Calculated properties

DFT (r2SCAN) predicts that Be on Si's site in alpha-quartz SiO2 in P3221 (net spin 1 μB at charge +1 and 0 μB at charge 0) (remark: the same atoms are lower as another defect; the spin is unsure; from an extrapolated curve; such values missed their lab check) has a ΔE_rel at q = +1, initial geometry q = 0 of 0.85 eV and an electron–phonon coupling strength (Huang–Rhys factor) in charge state +1, from the geometry of charge state 0 of 23.
DFT (PBEsol) predicts that the band of the symmetric Zn-F stretch of F bonded to two Zn (mixed with the skeletal bend at Zn bonded to two F and two O; 4 modes per cell) on fluorinated wurtzite ZnO(10-10), with 11.9 F per nm² (1.3 nm² per periodic cell) (remark: such values missed their lab check in r2SCAN+rVV10) has an intensity-weighted ⟨ν̃_harm⟩ of 428 cm^-1.
DFT (PBEsol) predicts that W migration by the vacancy mechanism in Au in Fm-3m (path: the lowest for long-range travel, on Au's site, paired with a vacancy of Au) (remark: this method missed its lab check) has a ΔV_m (> 0 if the migration barrier rises under compression) of 3.9 Å³, a lowest slope of migration energy vs. tensile biaxial strain in the (111) plane among hop orientations of -45 meV/%, a maximum ∂E_m/∂ε_biax over orientations, (111) plane, tensile strain positive of -8 meV/%, a minimum strain derivative of the migration barrier over orientations, uniaxial stress along [100] (tensile strain positive) of -75 meV/% and a max. dE_m/dε over orientations (uniaxial stress ∥ [100], tensile ε > 0) of 33 meV/%.
hybrid DFT (HSE06) predicts that Ti on Mo's site beside a vacancy of Te in free-standing monolayer 2H-MoTe2 (remark: the spin is unsure; such sites, shapes and spins missed their lab check) has a total magnetic moment (spin only) in charge state +1 of 3 μ_B.
DFT (r2SCAN) predicts that an In atom (bonded to 5 O; 3.98 Å from the defect) at an O vacancy (charge 0; the missing O was bonded to 3 In; nearest metals In at 1.9 Å, In at 2.5 Å, In at 2.5 Å, In at 3.1 Å and In at 3.3 Å) in amorphous In-Zn oxide (In:Zn = 5:1) (remark: not checked against measurements; a learned potential made the glass; it may ionize in a larger cell; with the core hole its sign may differ) has an initial-state contribution to the In 1s binding energy shift from the average over In atoms in the defect-free film of 0.30 eV and an initial-state In 1s core-level shift (CLS) from the same atom's binding energy in the pristine structure of 0.03 eV.
r²SCAN+rVV10 gives layered hexagonal (held flat) AlN with Zn on 25% of the cation sites and Si on 25% of the cation sites (stress-free, one quasi-random Al24Zn12Si12N48 cell) an effective coordination number of aluminum of 4.3, a mean bond length around Al of 1.929 Å, an effective coordination number of zinc of 4.4, a mean bond length around Zn of 2.053 Å, an effective coordination number of silicon of 3.9 and a mean bond length around Si of 1.800 Å.
ωB97M-V//ωB97X-D3(BJ) gives the gas-phase dissociation ZnMe(NHtBu)⁻ → Zn(NHtBu)⁻ + CH3 (remark: not checked against measurements; the ion is at best metastable) a dissociation energy at 0 K of 1.60 eV.
transition-state theory on rev-vdW-DF2//r²SCAN+rVV10 gives the reaction CH3* + H* → CH4(g) (recombinative desorption) at two neighbouring top atoms (Ga-CH3 and Ga-H) on otherwise hydrogen-covered (0001) face of GaN subjected to +3.0% strain parallel to the surface (H-covered to 0.75 monolayer, 1.11 nm² periodic surface cell) (remark: r2SCAN+rVV10 missed its lab check on barriers) a log k (base 10, s⁻¹), 700 °C of 1.2, a log k (base 10, s⁻¹), 900 °C of 3.2 and a log k (base 10, s⁻¹), 1100 °C of 4.6.
PBEsol + Kubo-Greenwood predicts that randomly placed B atoms on Si sites in CoSi2 in Fm-3m (2.9 per 100 lattice sites, or 4% of the Si sites, atoms at rest, averaged over directions) (remark: not checked against measurements) has an electrical resistivity in the T → 0 limit of 60.4 uOhm cm and a ratio of residual resistivity ρ_0 to defect content of 21 μΩ cm per % of sites.
r²SCAN+rVV10 gives the reaction CH3* → CH3(g) (desorption of a radical) at a surface P atom on hydrogen-covered InP (001) surface with 2×2 periodicity, apart from the reaction site (one H on each dimer, a neighbouring P bears H, 1.39 nm² cell) a length of the P-C bond before it breaks of 1.84 Å.
ωB97M-V/SMD//B3LYP-D4 with 12 explicit outer waters predicts that the reaction [Ni(C₃H₂O₄)(H₂O)₄] + C₃H₂O₄²⁻ ⇌ [Ni(C₃H₂O₄)₂(H₂O)₂]²⁻ + 2 H₂O in aqueous solution (ligand, in any protonation state: malonate) (remark: this method missed its lab check; the method's mean absolute error on like measurements is 1.8 log units) has a log10 K_assoc at T = 25 °C of 2.8 and a standard Gibbs free energy of reaction at 25 °C of -16.1 kJ mol⁻¹.
DFT (r2SCAN) predicts that monoclinic (P21/c) ZrO2 with La on 3.12% of the cation sites and Nb on 3.12% of the cation sites (stress-free, one quasi-random Zr30LaNbO64 cell) (remark: not checked against measurements) has a ⟨ε_∞⟩ of 4.90.